When SnNbP2O8 in C2/m, monoclinic is calculated with r²SCAN, the principal component of the electric field gradient at the tin site is -7.39 ×10²¹ V/m², the EFG asymmetry (Sn) is 0.97, the principal component of the electric field gradient at the niobium site is -8.93 ×10²¹ V/m², the EFG asymmetry (Nb) is 0.58, the magnitude of the Nb quadrupole coupling constant is 69.1 MHz and the frequency of the uppermost Nb NQR line is 11.2 MHz.
When Zn2Rh3Co in P4/mmm, tetragonal is calculated with r²SCAN, the R(450 nm) is 58 %, the R(550 nm) is 60 %, the R(633 nm) is 60 % and the R(650 nm) is 60 %.
We ran r²SCAN+rVV10 on N4H14S2O8 in P-1, triclinic and found that its CBM effective mass is 0.58 m_0.
We ran r²SCAN on WRh5Zn4 in P4/mmm and found that its volume per atom is 13.5 Å3/atom.
When Ag4Y3La in P4/mmm, tetragonal is calculated with r²SCAN, the number of electrons in occupied 5d states per La atom is 2.3, the occupied La 5d band centre relative to E_F is -1.59 eV, the number of electrons in occupied 4f states per La atom is 0.1, the occupied La 4f band centre relative to E_F is -1.39 eV, the number of electrons in occupied 4d states per Y atom is 2.1 and the occupied Y 4d band centre relative to E_F is -1.90 eV.
When Co2La8N in C2/m, monoclinic is calculated with r²SCAN, the C44 is 8.0 GPa, the C55 is 17.5 GPa, the C66 is 10.4 GPa, the C15 is -9.1 GPa, the C25 is -7.0 GPa and the C35 is -3.5 GPa.
When In6AgSr2 in P-3m1, trigonal is calculated with r²SCAN (remark: metallic, and in good metals electrons carry most of the heat), the ratio of bulk to shear moduli (K/G) is 2.68, the compressional wave velocity is 3.18 km s⁻¹, the v_t is 1.59 km s⁻¹, the mean sound velocity v_m is 1.78 km s⁻¹, the Debye temperature θ_D is 176 K and the κ_min is 0.39 W/(m·K).
We ran r²SCAN+rVV10 shifted to the HSE06 gap on K3Ac2NpS6 in C2/m and found that its refractive index at 589 nm normal to the ab plane is 2.10, its refractive index at 589 nm in a direction 21° from the a axis is 2.37 and its index of refraction at 21° to the b-axis for a wavelength of 589 nm is 2.37.
When beta-gallium(II) bromide is calculated with r²SCAN+rVV10, the m_h* (ab plane) is 3.5 m_0 and the m_h* (∥ c) is 1.4 m_0.
We ran r²SCAN on SrMg4Au2 in P42/mnm and found that its bulk modulus B is 54 GPa.
When MoWNb3 in C2/m, monoclinic is calculated with r²SCAN, the ε′(633 nm) is -3.5 and the imaginary part of the dielectric constant at a wavelength of 633 nm is 25.
When NaCuUSe4 in P21/m is calculated with r²SCAN, the partial DOS of Cu 3d states at E_F per eV and Cu atom is 0.093, the partial DOS of U 6d states at E_F per eV and U atom is 0.031, the partial DOS of U 5f states at E_F per eV and U atom is 0.46 and the partial DOS of Se 4p states at E_F per eV and Se atom is 0.089.